Simulation summary

Formula & Symmetry & Method & Debye characteristic temperature from elastic data [K] \\
\hline
Pt4NiAl2Ru3 & Amm2 & PBEsol & 388.8 \\
SnGe2Si13 & P-42m & r2SCAN & 539.3 \\
Hg2Cd5S7 & I-4m2 & r2SCAN & 196.3 \\
orthorhombic perovskite MgGeO3 & - & PBEsol & 747.1 \\